CoNiTe2 (P-3m1, trigonal), at 10 GPa / DFT (PBE) (remark: without LO-TO splitting) / top optical phonon: 253 cm-1